| Formula | Space group | Case | Theory | Cubic forces at classical thermal displacements percent of harmonic | Four phonon percent of heat carrying phonons scattering | Tunnelling percent of conductivity |
|---|---|---|---|---|---|---|
| Ag₂AlInTe₄ | I4̄, tetragonal | calculated at 300 K | r²SCAN+rVV10 | 22 | 28 | 5 |
| alpha′-Ag3In | Pm-3m | at 300 K | r2SCAN | 25 | 20 | 10 |